tetragonal Bi2Br2OS (space group P-4m2, no. 115)
functional: PBE+D3(BJ)
remark: doubtful
hole effective mass (harmonic mean over directions): 0.735 m₀

monoclinic AsSSe2Tl3 (space group Cm, no. 8), under uniaxial strain of -1.6% in the [001] direction
functional: DFT (LDA)
remark: doubtful: the gap is so narrow that the bands may be inverted
hole effective mass (harmonic mean over directions): 0.247 m₀

WMo3S8 (space group Pmm2), -1.2% biaxial strain in the (010) plane
functional: PBE+D3(BJ)
hole effective mass (harmonic mean over directions): 0.749 m₀
strain energy Es: 5.018 meV per atom
direction-averaged in-plane stress σip (positive for tension): -3.673 GPa

Cd5Zn5S2Te8 (space group Cm), +2% biaxial strain in the (100) plane, other dimensions held
functional: DFT (LDA)
remark: doubtful: the gap is so narrow that the bands may be inverted
hole effective mass (harmonic mean over directions): 0.139 m₀

trigonal La5O9Y (space group P3m1, no. 156)
functional: DFT-PBE
remark: doubtful
hole effective mass (harmonic mean over directions): 4.501 m₀

ZrO2 (space group P42/nmc), at 5 GPa
functional: DFT-PBEsol
remark: doubtful
hole effective mass (harmonic mean over directions): 1.150 m₀

orthorhombic Au3S2TaTe2 (space group Cmm2, no. 35), -2.4% biaxial strain parallel to (010), zero out-of-plane strain
functional: DFT-PBE
hole effective mass (harmonic mean over directions): 0.319 m₀

GeSiO4 (space group P21), -0.8% uniaxial strain along [001]
functional: DFT-PBEsol
hole effective mass (harmonic mean over directions): 2.696 m₀

monoclinic GaN3ScY (space group C2/m, no. 12)
functional: optB88-vdW
hole effective mass (harmonic mean over directions): 0.440 m₀

alpha-AgS2Sb (space group C2/c, no. 15), under uniaxial strain of +1.5% in the [001] direction
functional: mBJ
hole effective mass (harmonic mean over directions): 1.170 m₀

ScPb2NbO6 (space group Pmm2)
functional: TPSS
remark: doubtful
hole effective mass (harmonic mean over directions): 0.560 m₀

rhombohedral Li2NbO6Ta (space group R3, no. 146)
functional: DFT-PBE
remark: doubtful
hole effective mass (harmonic mean over directions): 1.960 m₀

tetragonal Ga2S2Te (space group I41md, no. 109), (001)-plane biaxial strain: +2.4%
functional: r2SCAN+D3(BJ)
remark: doubtful
hole effective mass (harmonic mean over directions): 1.905 m₀

rhombohedral AuBiClSb (space group R3m, no. 160), external pressure of 1 GPa
functional: DFT (LDA)
remark: doubtful
hole effective mass (harmonic mean over directions): 0.204 m₀

trigonal Al2B3GaN6 (space group P3m1, no. 156), strained +4.5% in shear between [11-20] and [1-100]
functional: mBJ
hole effective mass (harmonic mean over directions): 0.795 m₀

SnGeSeTe (space group R3m), +2.25% shear strain between [0001] and [1-100]
functional: DFT-PBEsol
remark: doubtful: the gap is so narrow that the bands may be inverted
hole effective mass (harmonic mean over directions): 0.136 m₀